We ran DFT (r2SCAN) on La(Hf) in m-HfO2 (overall spin moment 1 μB when the defect charge is 0, 0 μB when it is -1) (remark: from an extrapolated curve; such values missed their lab check) and found that its E_rel (q = 0, from the q = -1 geometry) is 0.69 eV and its electron–phonon coupling strength (Huang–Rhys factor) in charge state 0, from the geometry of charge state -1 is 23.